DFT results

Crystal & Space group & Case & Functional & Remark & Result \\
\hline
Ga2O3 in the amorphous state & - & O atom (bonded to 3 Ga; 3.33 Å from the defect) at interstitial H (charge +1; as a hydroxyl; nearest metals Ga at 2.4 Å, Ga at 2.7 Å, Ga at 3.1 Å, Ga at 3.3 Å and Ga at 3.3 Å) & HSE06 on r²SCAN geometries & such values missed their lab check; a learned potential made the glass & ¹⁷O quadrupole coupling constant (C_Q) 4.86 MHz \\
luzonite Ga0.75Al0.25As & P-43m & Hf incorporated on the Al sublattice (Hf_Al), alloy with ordered site occupancies & DD-RSH-CAM & this method missed its lab check on levels & zero-phonon line (ZPL) for hole capture at q = 0 1.44 eV; lattice relaxation energy for hole capture by the 0 charge state 0.08 eV; emission peak energy for radiative hole capture in charge state 0 1.36 eV; full width at half maximum of the emission band at room temperature for hole capture at charge 0 0.15 eV \\